formula; space group; theory; field gradient Vzz (Au) [×10²¹ V/m²]; field gradient's asymmetry (Au); quadrupole coupling size (Au) [MHz]; highest NQR line (Au) [MHz]
AuBrTe2; Cm; r2SCAN+rVV10; 27.0; 0.24; 356; 180